According to r2SCAN, tetragonal silver scandium germanide Ag$_2$ScGe in P4/mmm, no. 123 has an out-of-plane (c-axis) ρλ product of 8.419 10⁻¹⁶ Ω m². At the r2SCAN level, tetragonal intermetallic CaCuSn in P4/nmm, no. 129 shows an out-of-plane (c-axis) ρλ product of 63.27 10⁻¹⁶ Ω m². At the PBEsol level, tetragonal strontium copper silicide SrCuSi in P4/nmm, no. 129 (at the lattice parameters of SrIrSi) shows an out-of-plane (c-axis) ρλ product of 33.42 10⁻¹⁶ Ω m². At the r2SCAN level, tetragonal intermetallic TiPtAu$_2$ in P4/mmm, no. 123 (remark: doubtful: two programs disagree under PBEsol) shows an out-of-plane (c-axis) ρλ product of 13.55 10⁻¹⁶ Ω m². According to PBEsol, tetragonal intermetallic Y$_2$PtAu in P4/mmm, no. 123 has an out-of-plane (c-axis) ρλ product of 9.606 10⁻¹⁶ Ω m², a Poisson's ratio (Hill) of 0.345, a v$_L$ (polycrystal) of 3.778 km/s, a S-wave velocity of the polycrystalline material of 1.839 km/s and an elastic Debye temperature θ$_D$ of 221.4 K. According to r2SCAN, Sc2TiN3 in P-3m1 (on the lattice of Sc2HfN3) has an out-of-plane (c-axis) ρλ product of 35.31 10⁻¹⁶ Ω m². According to r2SCAN, tetragonal intermetallic MgHfZn in P4/nmm, no. 129 has an out-of-plane (c-axis) ρλ product of 20.19 10⁻¹⁶ Ω m². According to r2SCAN, tetragonal Nb2 Sb3 Si1 in P$\bar{4}$m2, no. 115 has an out-of-plane (c-axis) ρλ product of 45.45 10⁻¹⁶ Ω m². According to r2SCAN, Ti4NiCu in P4/mmm has an out-of-plane (c-axis) ρλ product of 37.17 10⁻¹⁶ Ω m². At the r2SCAN level, tetragonal intermetallic MgVPd$_2$ in P4/mmm, no. 123 shows an out-of-plane (c-axis) ρλ product of 12.32 10⁻¹⁶ Ω m². At the PBEsol level, tetragonal intermetallic TaIr$_2$Cu in P4/mmm, no. 123 (at the lattice parameters of TaCo$_2$Cu) shows an out-of-plane (c-axis) ρλ product of 26.14 10⁻¹⁶ Ω m². According to r2SCAN, tetragonal intermetallic TiPtRhZn in I$\bar{4}$m2, no. 119 (at the lattice parameters of TiPtNiZn) has an out-of-plane (c-axis) ρλ product of 5.474 10⁻¹⁶ Ω m².